Computed values

PET-OMat-S (machine-learned potential) run on Sr3Cu4Al2 intermetallic (C2/m) finished: Voigt–Reuss–Hill shear modulus = 19.91 GPa, VRH Young's modulus = 51.39 GPa, ν_VRH = 0.291, polycrystalline longitudinal sound velocity = 3.844 km s⁻¹, transverse elastic wave velocity in the polycrystal = 2.088 km s⁻¹, elastic Debye temperature θ_D = 243.6 K
r²SCAN run on WNb5C3N3 (P3m1), neutral vacant nitrogen site (site 1 of 3), 48 atoms per supercell, pure elements as reference finished: formation energy = 3.81 eV
r2SCAN0 run on scandium bismuth indium oxide (ScBi2InO6) (R3), tin atom occupying a bismuth lattice site (site 2 of 2), on 1 of 8 sublattice sites finished: calculated energy gap between occupied and unoccupied states = 2.546 eV, net μ_spin per cell = 1 μB, largest local magnetic moment (spin contribution) = 0.212 μB
N12 run on YAu8Al2 (C2/m), La substituting for Y, 1 in 4 finished: electronic density of states near the Fermi level (within about 0.4 eV) = 0.309 states/eV per atom
r²SCAN run on Sc2GeTe (R-3m) finished: cell length a = 4.012 Å, lattice parameter c = 20.13 Å
HSE run on Ni3Cu2Al intermetallic (P-3m1), (0001) face, 12.3 Å thin film (remark: doubtful: it includes the strain energy of another functional's geometry) finished: surface formation energy = 2.03 J m⁻²
r²SCAN run on ScAg3Zn2 intermetallic (P6_3/mmc), (10-10) face, 7.7 Å thin film finished: surface formation energy = 1.21 J m⁻²
TPSSh run on Cd6SeTe5 (P1), neutral oxygen interstitial defect, 24-atom host supercell finished: calculated maximum gap around the Fermi energy = 1.437 eV, calculated energy gap between occupied and unoccupied states = 1.437 eV
mBEEF run on Mg9LaY2 intermetallic (R-3m) finished: electronic density of states near the Fermi level (within about 0.4 eV) = 0.806 states/eV per atom
HSE run on Ag2VAsO6 (P-1) finished: calculated maximum gap around the Fermi energy = 2.564 eV, calculated energy gap between occupied and unoccupied states = 2.564 eV
r²SCAN run on Au5Cu intermetallic (P4/mmm), (110) face, 4.0 Å thin film finished: surface formation energy = 1.18 J m⁻²
HSE run on MgLaNiAl intermetallic (Cmc2_1), (110) face, 7.9 Å thin film finished: electron work function = 4.04 eV
GGA-PBEsol run on CaAg2Zn2 (I4/mmm), (100) surface, 8.3 Å film finished: surface formation energy = 0.94 J m⁻²
GGA-PBEsol run on yttrium ruthenium oxide (Y3RuO6) (R-3), neutral vacant ruthenium site (site 2 of 2), 40 atoms per supercell, pure elements as reference finished: formation energy = 4.28 eV
GGA-PBEsol run on YbPb3 (Pm-3m), (111) surface, 8.3 Å film (remark: doubtful) finished: electronic density of states near the Fermi level (within about 0.2 eV) = 0.889 states/eV per atom
WC run on lanthanum cobalt telluride (La4CoTe2) (I4/mmm) (remark: doubtful: it includes the strain energy of another functional's geometry) finished: formation energy from the elements = -0.85 eV atom⁻¹
r²SCAN run on Zn7Se5Te2 (R3m), neutral lithium interstitial defect, 42 atoms per supercell, pure elements as reference finished: formation energy = 0.62 eV
PBEsol+D3(BJ) run on lithium calcium bromide (Li2CaBr4) (C2/m), (110) face, 12.1 Å thin film finished: CBM depth below vacuum = 2.45 eV
r2SCAN+D3(BJ) run on LiScC2O6 (R-3), neutral C vacancy, 30-atom cell, from the pure elements (remark: doubtful: it includes the strain energy of another functional's geometry) finished: formation energy = 7.79 eV
GGA-PBEsol run on niobium boride (Nb3B2) (P4/mbm), gallium atom occupying a boron lattice site, on 1 of 12 sublattice sites finished: substitution energy = 1.80 eV
r²SCAN run on barium nickel silicide (Ba2NiSi3) (P-62m) finished: electronic density of states near the Fermi level (within about 0.4 eV) = 0.342 states/eV per atom
rev-vdW-DF2 run on calcium aluminum selenide (Ca2Al2Se5) (P-3m1), neutral vacant selenium site (6-fold site), 36 atoms per supercell, pure elements as reference finished: formation energy = 4.39 eV
HSE run on GdVO3 (Pnma), (001) surface, 5.3 Å film (remark: not the ground state) finished: net magnetization = 1.80 Bohr magnetons per atom
GGA-PBEsol run on francium gold chloride (Fr4AuCl3) (Cmmm), neutral vacant chlorine site (site 2 of 2), 32 atoms per supercell, pure elements as reference finished: formation energy = 4.10 eV